DFT results

[r²SCAN+rVV10] 4H-SiC(11-20) with an adlayer of H, neutral P atom on C's site, 1.07 nm² cell: mean length of the P atom's bonds to the host (in the top atomic layer) = 2.27 Å, mean length of the P atom's bonds to the host (in the second atomic layer) = 2.22 Å, mean length of the P atom's bonds to the host (in the third atomic layer) = 2.17 Å, mean length of the P atom's bonds to the host (in the fourth atomic layer) = 2.17 Å, mean length of the P atom's bonds to the host (in the fifth atomic layer) = 2.17 Å, mean length of the P atom's bonds to the host (in the top atomic layer, without that site's H) = 2.22 Å